Computed values

At the r2SCAN meta-GGA level, a defect pair of an oxygen-for-nitrogen substitution and an oxygen-for-nitrogen substitution in hexagonal boron nitride (at the experimental lattice parameters, charge state 0) (remark: such values missed their lab check, which had only other elements) shows a defect-induced change in the 1s binding energy of one boron atom 3.5 Å from the center of the defect (initial-state model, relative to the perfect crystal) of -0.03 eV, a defect-induced change in the 1s binding energy of one boron atom 3.7 Å from the center of the defect (initial-state model, relative to the perfect crystal) of 0.03 eV and a defect-induced change in the 1s binding energy of one boron atom 4.2 Å from the center of the defect (initial-state model, relative to the perfect crystal) of 0.45 eV.